First-principles data

When an O atom (bonded to 1 In and 2 Ga; 3.45 Å from the defect) at an O vacancy holding one H (charge +1; as H on metal; the missing O was bonded to 1 In and 2 Ga; nearest metals Ga at 1.7 Å, Ga at 1.8 Å, In at 2.6 Å, Ga at 3.3 Å and In at 3.7 Å) in amorphous ternary oxide containing indium and gallium in a mole ratio of 1 to 5 is calculated with LAK on r2SCAN geometries (remark: such values missed their lab check; a learned potential made the glass), the ¹⁷O quadrupolar coupling constant C_Q is 3.45 MHz.